Q: What does TM give for Ge2Si (space group Imm2) (-4.5% strain applied along the [001] axis)?
A: The atomic volume is 21.1 A^3/atom.

Q: What does HSE give for ZnPtTiMg (space group F-43m)?
A: The formation energy is -0.64 eV atom⁻¹.

Task: estimate the HSE06+D3(BJ) result for TaFeSe3 (space group P2_1/m) (remark: not the ground state).
Answer: density of states within about 0.4 eV of the Fermi energy 0.146 states/eV per atom, spin polarisation near the Fermi level -43.31 % and maximum local spin moment 3.155 Bohr magnetons

Task: estimate the LDA result for Ti5Te (space group Cmmm).
Answer: density of states within about 0.2 eV of the Fermi energy 1.367 states/eV per atom

Q: What does WC give for AlHgSeI (space group P3m1)?
A: The calculated band gap E_g is 0.83 eV.

Q: What does GGA-PBEsol give for Bi4PtPd3Sc4 (space group P-43m) (cell parameters taken from Gd4Pd3PtBi4) (remark: without LO-TO splitting)?
A: The highest optical phonon frequency at Γ is 181 cm⁻¹.

Task: estimate the r²SCAN result for ZnHg2MgTe4 (space group P3m1).
Answer: harmonic average of the effective mass of holes over crystal directions 0.136 m_0

Task: estimate the rVV10 result for InBi2AsTa4O16 (space group P1) (remark: doubtful: it includes the strain energy of another functional's geometry).
Answer: formation energy -2.42 eV atom⁻¹

Task: estimate the LAK result for PtCoSi2 (space group Pmn2_1).
Answer: density of states within about 0.2 eV of the Fermi energy 0.151 states/eV per atom

Task: estimate the N12-SX result for cristobalite-type AlPO4 (space group I-4) (under uniaxial strain of +2.25% in the [100] direction, other dimensions fixed).
Answer: calculated band gap E_g 7.60 eV
In experiments on unstrained AlPO4 (phase not stated), the optical gap is 8.1 eV.

Q: What does r2SCAN+D3(BJ) give for Ga3AlP4 (space group Amm2)?
A: The highest Gamma-point phonon wavenumber of the calculated cell is 466.9 cm⁻¹ and the excess enthalpy over a mechanical mixture of P42/mnm AlP and P42/mnm GaP is 3.377 meV atom⁻¹.

Q: What does r²SCAN give for w-BN ((11-20) plane strained biaxially by -1%)?
A: The length of lattice vector a is 2.529 Å, the c-axis length is 4.170 Å, the volumetric mass density is 3.548 g/cm³, the average distance from each atom to its closest neighbor is 1.549 Å, the shortest N–neighbor distance in the first coordination shell is 1.549 Å and the largest N–ligand distance in the first coordination shell is 1.562 Å.
When unstrained BN (wurtzite, P63mc) is measured, a = 2.55, c = 4.213 Å (after annealing) and the density is 3.48 g/cm³ (300 K).

Q: What does r²SCAN give for Sr2CuO3 (space group Immm) (remark: without LO-TO splitting)?
A: The highest optical phonon frequency at Γ is 523 cm⁻¹.

Q: What does LDA give for MgRb2CsI5 (space group Immm) (remark: doubtful)?
A: The electron effective mass m* is 0.40 m_0.

Q: What does MACE-MPA-0 (machine-learned potential) give for ZnHg3STe3 (space group R3m) (remark: without LO-TO splitting)?
A: The highest optical phonon frequency at Γ is 228 cm⁻¹.

Q: What does WC give for AlSrF6 (space group Fm-3m) (cell parameters taken from CaAlF6)?
A: The density of states within about 0.2 eV of the Fermi energy is 1.479 states/eV per atom.

Q: What does r2SCAN+D4 give for CuLa2LiO2S2 (space group P-4m2) (+1.6% biaxial strain in (100), no Poisson relaxation)?
A: The frequency of the lowest Γ-point optical mode (negative values denote imaginary frequencies) is 61.72 cm⁻¹, the relative permittivity ε_r (electronic contribution, averaged over directions) is 5.731 and the mean long-wavelength refractive index is 2.394.

Q: What does r²SCAN give for Cs2KRhH6 (space group Fm-3m) (remark: without LO-TO splitting)?
A: The highest optical phonon frequency at Γ is 1835 cm⁻¹.

Q: What does vdW-DF3-opt1 give for GaPtV (space group F-43m)?
A: The bulk modulus K is 172 GPa.

Task: estimate the vdW-DF3-opt1 result for PdYSi2 (space group R-3m).
Answer: formation energy -0.78 eV atom⁻¹

Task: estimate the HSE result for PdRuSi2 (space group Pmc2_1).
Answer: atomic volume 13.8 A^3/atom

Q: What does GGA-PBEsol give for ZnSe (+1.5% strain applied along the [110] axis) (remark: doubtful)?
A: The relative permittivity ε_r (electronic contribution, averaged over directions) is 7.462 and the mean long-wavelength refractive index is 2.732.
As measured, unstrained ZnSe (F-43m) has an electronic permittivity of 5.75 (286 K) and a refractive index of 2.41 (at 10600 nm).

Task: estimate the HSE result for V2In (space group I4/mmm).
Answer: bulk modulus K 149 GPa

Task: estimate the r²SCAN result for Ta4Nb3 (space group P6/mmm).
Answer: atomic volume 18.4 A^3/atom